DFT results

Ga3 Lu1 Zr4 (Cmcm, no. 63) / DFT-r2SCAN / theoretical density: 7.39 g/cc / energy above the lowest-energy combination of other phases: 19 meV atom⁻¹ / cohesive energy of the solid: 5.01 eV atom⁻¹ / DOS at the Fermi level: 0.63 per eV per atom
Ag1 F3 Mg1 (R-3c, no. 167) / DFT-r2SCAN / theoretical density: 5.27 g/cc / energy above the lowest-energy combination of other phases: -15 meV atom⁻¹ / cohesive energy of the solid: 4.22 eV atom⁻¹
Ag1 Au1 La1 (Pnma, no. 62) / DFT-PBEsol / theoretical density: 10.60 g/cc / DOS at the Fermi level: 0.63 per eV per atom
Ni3 Zn1 (P6_3/mmc, no. 194) / DFT-r2SCAN / theoretical density: 9.08 g/cc / energy above the lowest-energy combination of other phases: 29 meV atom⁻¹ / cohesive energy of the solid: 3.96 eV atom⁻¹ / DOS at the Fermi level: 0.79 per eV per atom
Bi1 Cl1 Mg1 S2 (Pnma, no. 62) / r2SCAN+rVV10 / theoretical density: 4.94 g/cc / energy above the lowest-energy combination of other phases: -11 meV atom⁻¹ / cohesive energy of the solid: 3.61 eV atom⁻¹
CsLuCuSe3 (Cmcm) / r2SCAN+rVV10 / theoretical density: 6.11 g/cc / energy above the lowest-energy combination of other phases: 25 meV atom⁻¹ / cohesive energy of the solid: 4.30 eV atom⁻¹ / DOS at the Fermi level: 0.68 per eV per atom
Cs4 Ge5 Si4 (I4mm, no. 107) / DFT-r2SCAN / theoretical density: 3.53 g/cc / cohesive energy of the solid: 3.26 eV atom⁻¹
As2 K1 Pt2 (I4/mmm, no. 139), nonmagnetic calculation / DFT-r2SCAN / theoretical density: 9.64 g/cc / cohesive energy of the solid: 4.03 eV atom⁻¹ / DOS at the Fermi level: 0.66 per eV per atom
Ba4FeO5 (Pmmm) / r2SCAN+U / theoretical density: 5.95 g/cc / energy above the lowest-energy combination of other phases: 32 meV atom⁻¹
Be1 Pt2 Si1 Ti2 (P4mm, no. 99), nonmagnetic calculation / r2SCAN+rVV10 / theoretical density: 9.86 g/cc / cohesive energy of the solid: 5.80 eV atom⁻¹ / DOS at the Fermi level: 0.479 per eV per atom
NaYPb (P63/mmc) / DFT-r2SCAN / theoretical density: 6.40 g/cc / energy above the lowest-energy combination of other phases: 0 meV atom⁻¹ / cohesive energy of the solid: 3.20 eV atom⁻¹ / DOS at the Fermi level: 0.08 per eV per atom
manganese orthostannate (Imma, no. 74) / r2SCAN+U / theoretical density: 5.51 g/cc / energy above the lowest-energy combination of other phases: -11 meV atom⁻¹
TaWB4 (P63mc) / DFT-r2SCAN / theoretical density: 12.00 g/cc / cohesive energy of the solid: 7.31 eV atom⁻¹ / DOS at the Fermi level: 0.24 per eV per atom
elpasolite Cs2KCrF6 / r2SCAN+U+rVV10 / theoretical density: 4.41 g/cc / energy above the lowest-energy combination of other phases: -55 meV atom⁻¹
Cl3 Ge1 Na1 (R3c, no. 161) / r2SCAN+rVV10 / theoretical density: 2.41 g/cc / cohesive energy of the solid: 3.24 eV atom⁻¹
Cu1 Mn1 O2 (C2/m, no. 12) / r2SCAN+U+rVV10 / theoretical density: 5.47 g/cc / energy above the lowest-energy combination of other phases: -21 meV atom⁻¹ [observed: density = 5.49 g/cm³ (crednerite, calculated from cell)]
Al3 La1 Ni2 (P6/mmm, no. 191) / DFT-r2SCAN / theoretical density: 5.55 g/cc / energy above the lowest-energy combination of other phases: 61 meV atom⁻¹ / cohesive energy of the solid: 4.60 eV atom⁻¹ / DOS at the Fermi level: 0.60 per eV per atom
cubic potassium hexabromoplatinate (Fm-3m, no. 225) / r2SCAN+D3 / theoretical density: 4.65 g/cc / energy above the lowest-energy combination of other phases: -87 meV atom⁻¹ [observed: density = 4.66 g/cm³ (297 K)]
H3 K1 O4 Si1 (R3, no. 146) / r2SCAN+rVV10 / theoretical density: 2.18 g/cc / cohesive energy of the solid: 4.58 eV atom⁻¹
B2 Mn1 W2 (Immm, no. 71) / DFT-r2SCAN / theoretical density: 14.03 g/cc / energy above the lowest-energy combination of other phases: 51 meV atom⁻¹ / cohesive energy of the solid: 6.69 eV atom⁻¹ / DOS at the Fermi level: 0.46 per eV per atom
NaV2H6 (P4/mmm) / DFT-r2SCAN / theoretical density: 2.32 g/cc / energy above the lowest-energy combination of other phases: 180 meV atom⁻¹ / cohesive energy of the solid: 2.79 eV atom⁻¹ / DOS at the Fermi level: 0.21 per eV per atom
Cs4Cu3F10 (C2) / DFT-r2SCAN / theoretical density: 4.86 g/cc / energy above the lowest-energy combination of other phases: 3 meV atom⁻¹ / cohesive energy of the solid: 3.79 eV atom⁻¹
F6 Fe1 Ru1 (R-3, no. 148) / r2SCAN+rVV10 / theoretical density: 4.69 g/cc / energy above the lowest-energy combination of other phases: 16 meV atom⁻¹ / cohesive energy of the solid: 4.36 eV atom⁻¹
double perovskite Ba2CaIrO6 / DFT-PBE / theoretical density: 6.69 g/cc / energy above the lowest-energy combination of other phases: -88 meV atom⁻¹ / cohesive energy of the solid: 5.33 eV atom⁻¹
KBaBi (P4/nmm) / DFT-r2SCAN / theoretical density: 4.12 g/cc / energy above the lowest-energy combination of other phases: 124 meV atom⁻¹ / cohesive energy of the solid: 2.53 eV atom⁻¹
As1 K1 V1 (P4/nmm, no. 129) / DFT-r2SCAN / theoretical density: 3.05 g/cc / cohesive energy of the solid: 3.33 eV atom⁻¹ / DOS at the Fermi level: 0.143 per eV per atom
Li2 O4 Ti1 Zn1 (P4/nmm, no. 129) / DFT-r2SCAN / theoretical density: 4.41 g/cc / energy above the lowest-energy combination of other phases: 63 meV atom⁻¹ / cohesive energy of the solid: 5.08 eV atom⁻¹
Ag1 La1 O1 Se1 (Cmme, no. 67) / DFT-r2SCAN / theoretical density: 6.75 g/cc / energy above the lowest-energy combination of other phases: 22 meV atom⁻¹ / cohesive energy of the solid: 5.24 eV atom⁻¹
SrCaVO4 (C2) / r2SCAN+U / theoretical density: 4.56 g/cc / energy above the lowest-energy combination of other phases: 41 meV atom⁻¹
Br2 Fr2 O1 Rb2 (Pbam, no. 55) / r2SCAN+rVV10 / theoretical density: 4.83 g/cc / energy above the lowest-energy combination of other phases: 26 meV atom⁻¹
C7H2NBr3 (P2_1/m, no. 11) / r2SCAN+rVV10 / theoretical density: 2.71 g/cc / energy above the lowest-energy combination of other phases: 328 meV atom⁻¹ / cohesive energy of the solid: 5.04 eV atom⁻¹
B2 Fe1 Re2 (Immm, no. 71) / DFT-r2SCAN / theoretical density: 14.97 g/cc / energy above the lowest-energy combination of other phases: 109 meV atom⁻¹ / cohesive energy of the solid: 6.62 eV atom⁻¹ / DOS at the Fermi level: 0.46 per eV per atom